First-principles data

r²SCAN gives tetragonal AuPd8 in I4/mmm a magnetic moment of 0.27 μB/atom.
r²SCAN gives tetragonal ZnAuCoTi in P4/nmm a magnetic moment of 0.32 μB/atom.
r2SCANh predicts that triclinic CdS2O7 in P1 has a magnetic moment of 0.00 μB/atom.
r2SCAN0 gives Rb2BaCl4 in I-42d a magnetic moment of 0.00 μB/atom.